Computed values

* Q³ α-cristobalite SiO$_{2}$(101) surface (4.9 SiOH nm⁻²), band of the torsion of OH bonded to Si (one mode per cell) at the reacting site before the step O-HfI3* + NH3 → O-HfI2(NH2)* + HI (earlier: HfI4 binds at O-H and loses I as HI), 1.6 nm² cell: rev-vdW-DF2 (remark: not checked against measurements) integrated IR absorption intensity per cell, polarised along the surface normal 0.0 km/mol
* hydroxylated hexagonal La2O3(0001), with 10.0 OH per nm², band of the Mo-O stretch of O bonded to La and Mo (one mode per cell) at the reacting site after the step O-H* + MoO2Cl2 → O-MoO2Cl* + HCl, 1.2 nm² cell: DFT (PBEsol) (remark: not checked against measurements; one of several forms of this termination; the product may have lower forms; rough, from few k-points) total in-plane IR intensity per cell (both components added) 270 km/mol
* hydroxylated (-111) face of monoclinic-phase HfO$_{2}$ with singly coordinated OH at 2.3 nm⁻² and bridging OH at 2.3 nm⁻², band of the Hf-O stretch of O bonded to Hf and Mo (mixed with the antisymmetric Hf-O stretch of O bonded to three Hf and Mo; Mo-O stretch of O bonded to three Hf and Mo; one mode per cell) at the reacting site before the step O-H* + O-MoO2Cl* → (O)2MoO2* + HCl (earlier: MoO2Cl2 binds at O-H and loses Cl as HCl), 1.3 nm² cell: DFT (PBEsol) (remark: not checked against measurements; other bonds also changed, which the equation doesn't show) integrated IR absorption intensity per cell, polarised along the surface normal 3.0 km/mol
* clean (110) surface of molybdenum, band of the in-plane vibration of H bonded to three Mo (mixed with the up-and-down vibration of H bonded to three Mo; the lower in wavenumber of 2 such; one mode per cell) at the reacting site before the step Cl* + H* → HCl (earlier: HCl dissociates at a bond to H), 1.1 nm² cell: DFT (PBEsol) (remark: not checked against measurements) integrated IR absorption intensity per cell, polarised along the surface normal 0.5 km/mol
* clean, 2×1-reconstructed (001) face of silicon, band of the Ge-Si stretch of SiH bonded to two Cl and Ge (one mode per cell) at the reacting site after the step SiH2Cl2(g) → SiHCl2* + H* (at the two atoms of one dimer (bare Ge and bare Ge)), 2.4 nm² cell: rev-vdW-DF2 (remark: not checked against measurements; the product may have lower forms) integrated IR absorption intensity per cell, polarised along the surface normal 0.3 km/mol
* amorphous InGaZnO$_{4}$ slab bearing 6.9 OH per square nanometer of surface, band of the twist of SiH2 bonded to two O (mixed with the bend of OH bonded to two Zn; one mode per cell) at the reacting site after the step O-H* + O-SiH2(NEt2)* → (O)2SiH2* + HNEt2 (earlier: SiH2(NEt2)2 binds at O-H and loses NEt2 as HNEt2), 1.2 nm² cell: DFT (PBEsol) (remark: not checked against measurements; one small patch, and a learned potential made the glass; the product may have lower forms) integrated IR absorption intensity per cell, polarised along the surface normal 0.3 km/mol
* clean (0001) surface of ruthenium, band of the rock of CH3 bonded to Ru and Si (the 2nd highest in wavenumber of 3 such; one mode per cell) at the reacting site before the step Cl* + SiMe3* → SiMe3Cl (earlier: SiMe3Cl dissociates at its bond to Cl), 1.0 nm² cell: rev-vdW-DF2 (remark: not checked against measurements) integrated IR absorption intensity per cell, polarised along the surface normal 0.2 km/mol
* bare Rh(111), band of the symmetric Ru-C stretch of CH bonded to two C and Ru (one mode per cell) at the reacting site after the step RuCp2 → Ru(C5H5)* + C5H5*, 1.0 nm² cell: rev-vdW-DF2 (remark: not checked against measurements; the product may have lower forms) integrated IR absorption intensity per cell, polarised along the surface normal 0.9 km/mol
* β-Si$_{3}$N$_{4}$(0001) with surface densities of 6.0 nm⁻² for NH$_{2}$ and 6.0 nm⁻² for NH, band of the bend of NH bonded to two Si (mixed with the antisymmetric Si-N stretch of NH bonded to two Si; the lower in wavenumber of 2 such; one mode per cell) at the reacting site after the step Ru(dmbd)(CO)3 → Ru(dmbd)(CO)2* + CO (dmbd = 2,3-dimethylbutadiene), 1.5 nm² cell: r2SCAN+rVV10 (remark: not checked against measurements; the product may have lower forms) integrated IR absorption intensity per cell, polarised along the surface normal 13 km/mol
* hydroxyl-terminated α-Al$_{2}$O$_{3}$(0001) (15.3 μ-OH/nm²), band of the antisymmetric C-H stretch of CH3 bonded to Si (6 modes per cell) at the reacting site before the step O-SiMe3* + Al2Me6 → O-Al2Me5* + SiMe4 (earlier: SiMe3(NMe2) binds at O-H and loses NMe2 as HNMe2), 1.4 nm² cell: DFT (PBEsol) (remark: not checked against measurements) integrated IR absorption intensity per cell, polarised along the surface normal 20 km/mol
* 2×1-reconstructed 3C-SiC(001) surface, otherwise covered by H, band of the bend of SiH bonded to two C and Si (the higher in wavenumber of 2 such; one mode per cell) beside the reacting site before the step C2H2(g) → C2H2* (at the two atoms of one dimer (bare Si and bare Si)), 1.5 nm² cell: rev-vdW-DF2 (remark: not checked against measurements; less sure, as it couples to atoms that were held) integrated IR absorption intensity per cell, polarised along the surface normal 0.0 km/mol
* clean (111) surface of iridium, band of the antisymmetric deformation of CH3 bonded to N (mixed with the umbrella of CH3 bonded to N; the lower in wavenumber of 2 such; one mode per cell) at the reacting site after the step Hf(NMe2)4 → Hf(NMe2)3* + NMe2*, 1.0 nm² cell: rev-vdW-DF2 (remark: not checked against measurements; the product may have lower forms) integrated IR absorption intensity per cell, polarised along the surface normal 0.0 km/mol
* otherwise clean Si0.75Ge0.25(001)-2×1, band of the bend of SiH bonded to Ge and two Si (mixed with the bend of SiH bonded to three Si; 2 modes per cell) at the reacting site before the step H* + H* → H2(g) (at the two atoms of one dimer (Si-H and Si-H)), 2.4 nm² cell: DFT (PBEsol) (remark: not checked against measurements) integrated IR absorption intensity per cell, polarised along the surface normal 0.2 km/mol
* (001) facet of monoclinic ZrO$_{2}$ hydroxylated to 7.5 bridging OH sites per nm², band of the bend of OH bonded to two Zr (the 2nd highest in wavenumber of 4 such; 4 modes per cell), 1.1 nm² cell: HSE06-D3(BJ) (remark: not checked against measurements) integrated IR absorption intensity per cell, polarised along the surface normal 76 km/mol
* TiN(111), with a full layer of O in the places of the next N, and H on one O in three, band of the symmetric Ti-O stretch of O bonded to three Ti (the lower in wavenumber of 2 such; 7 modes per cell), 0.9 nm² cell: rev-vdW-DF2 (remark: not checked against measurements; an idealized termination) integrated IR absorption intensity per cell, polarised along the surface normal 0.0 km/mol
* AlN(10-10), with one NH2 on each top Al and one H on each top N, band of the N-H stretch of hydrogen-bonded NH bonded to three Al (one mode per cell) at the reacting site after the step N-H* + N-Hf(NH2)3* → (N)2Hf(NH2)2* + NH3 (earlier: HfCl4 binds at N-H and loses Cl as HCl, then NH3 replaces the grafted group's Cl with NH2, releasing HCl (three times)), 0.9 nm² cell: rev-vdW-DF2 (remark: not checked against measurements; the product may have lower forms) integrated IR absorption intensity per cell, polarised along the surface normal 29 km/mol